θ-CuGa2 [P4/mmm], (001) surface, 17.3 Å film / PW91 / vacuum work function 4.69 eV
(110)-oriented PdYGe surface [F-43m], d<sub>slab</sub> = 9.1 Å / DFT (PBEsol) / vacuum work function 3.32 eV